First-principles data

* FSG (SiOF) with 7 at.% F (modeled as Si36F8O68), one Ne atom, most favorable site in one cell, center to nearest glass atom 2.93 Å before insertion, shortest contact after insertion 2.94 Å for Ne–O: rev-vdW-DF2 on r²SCAN+rVV10 geometries (remark: not checked against measurements; the glass is a bond-switching model) solution energy (relative to the free gas, negative if bound) -0.09 eV
* β-Si3N4(0001) covered with NH2 (6.0 nm⁻²) and NH (6.0 nm⁻²), band of the rock of NH2 bonded to Si (3 modes per cell) at the reacting site before the step N-H* + HfCp(NMe2)3 → N-Hf(C5H5)(NMe2)2* + HNMe2, cell area 1.5 nm²: rev-vdW-DF2 (remark: not checked against measurements) absolute IR intensity A per cell (E-field perpendicular to the surface) 3.1 km/mol
* Re_W in freestanding 1L WSe2 (2H phase, biaxial strain ε = +4%): HSE06 (remark: such sites, shapes and spins missed their lab check) total magnetic moment (spin only) in charge state +1 0.0 μB, dNN(Re–Se), q = +1 2.53 angstrom, QB(Re) at q = +1 0.70 e, total magnetic moment (spin only) in charge state 0 1 μB, dNN(Re–Se), q = 0 2.52 angstrom, QB(Re) at q = 0 0.73 e
* amorphous InGaZnO4 (cooled at 270 K/ps), In atom (with a share of the trapped electrons; neighbours O at 2.08, 2.10 and 2.23 Å; nearest metal Zn at 2.66 Å; 1.57 Å from the defect) at an O vacancy holding one H (charge -1; as H on metal; the missing O was bonded to 1 In and 3 Zn; nearest metals In at 1.6 Å, In at 1.8 Å, Zn at 2.0 Å, Zn at 3.6 Å and In at 3.9 Å): r²SCAN ΔSCF (remark: not checked against measurements; a learned potential made the glass; metals trap two of the electrons, and in HSE06 such forms are almost never as stable as charge +1; includes a lasting rearrangement of the glass; without the cell's charged background, about 0.2 eV higher per unit of positive charge) In 3d binding energy relative to the average for indium in the defect-free film 0.43 eV
* B4 zinc oxide, N_O center, charge -1, C3v symmetry, local vibrational mode: the 3rd highest of 3, mostly of atoms other than the defect's N, in a phonon gap: r²SCAN (remark: its lab check passed, but had no case like this) harmonic frequency ω 279 cm^-1
* φ-AgIn2 (No. 140): TASK (remark: not checked against measurements) total Fermi surface area, summed over both spins 31.7 Å⁻², average Fermi velocity 14.0 ×10⁵ m/s, Fermi-level DOS per atom 0.342 states/(eV atom)
* reactant complex of the gas-phase oxidative addition Ru(tmm)(CO)2 + HI → RuH(tmm)I(CO)2, singlet; tmm: trimethylenemethane: r²SCAN-D4//ωB97X-D3(BJ) (remark: not checked against measurements) enthalpy relative to the separated reactants at 298 K -75.3 kJ mol⁻¹
* amorphous HfO2 with 6.7 OH per nm², reaction [C4H9S]* + HfCp(NMe2)3 → NMe2* + [C4H9S]Hf(C5H5)(NMe2)2 (HfCp(NMe2)3 = (cyclopentadienyl)tris(dimethylamido)hafnium) at a full inhibitor layer of butanethiol (bound by BuSH + OH* → C4H9S* + H2O; 3.3 per nm²), less one molecule per cell,, 1.19 nm² cell, gas at 10 Pa: transition-state theory on optB88-vdW//r²SCAN+rVV10 (remark: not checked against measurements; from a constrained structure, not a true saddle; in the adsorbed product the ligand only bridges to the surface; one patch of a glass that a learned potential made; the constraint may raise the top; the products lie above the transition state; the separated products may be too high; with estimated vibrations) log10 of the site-normalized net reaction rate in s⁻¹ at 150 °C, with competing channels neglected -11.0, log10 of the site-normalized net reaction rate in s⁻¹ at 250 °C, with competing channels neglected -10.8, log10 of the site-normalized net reaction rate in s⁻¹ at 350 °C, with competing channels neglected -8.6
* polar orthorhombic (Pca21) ZrO2 with Mg on 6.25% of the cation sites and compensating vacancies on 3.12% of the O sites, stress-free, one quasi-random Zr30Mg2O62 cell, single domain, axis 1 the long one and 3 along the polarization as counted from fluorite: r²SCAN (remark: not checked against measurements) elastic stiffness constant C11 310 GPa, elastic stiffness constant C22 372 GPa, elastic stiffness constant C33 378 GPa, elastic stiffness constant C23 127 GPa, elastic stiffness constant C13 91 GPa, elastic stiffness constant C12 124 GPa
* rock salt Ga0.75Sc0.25N with B on 12.5% of the cation sites, stress-free, one quasi-random Ga30Sc12B6N48 cell: LDA (remark: the same calculation in r2SCAN+rVV10 missed its lab check) E − Ewz 407.3 meV per formula unit
* carbon-doped HfO2, monoclinic P21/c polymorph, 3.12% cation-site doping, relaxed lattice parameters and positions (zero stress), one Hf31CO64 SQS, no configurational averaging: LDA (remark: not checked against measurements) minimum pseudocubic lattice parameter 5.069 angstrom, pseudocubic lattice parameter bpc, with apc ≤ bpc ≤ cpc 5.120 angstrom, longest pseudocubic lattice constant 5.234 angstrom
* Ti-doped InGaZnO4 (R3m, 6.25% of Ga sites, 7.7×10²⁰ cm⁻³), layered Ga/Zn ordering, periodically repeated neutral impurities, r2SCAN lattice of the pure host crystal, spin-orbit coupling not included: r²SCAN (remark: the same calculation in HSE06 missed its lab check) Fermi energy EF above the valence-band maximum (VBM) 2.784 eV, shift of the absorption edge to higher energy 1.044 eV, conduction-electron optical mass m_opt 0.404 m_0, bare plasma energy 1.62 eV